Calculated properties

We ran r2SCAN on Sn2Si3Ge3 (space group #8) and found that its average nearest-neighbor distance around Si (CN = 4) is 2.429 Å and its average nearest-neighbor distance around Ge (CN = 4) is 2.534 Å.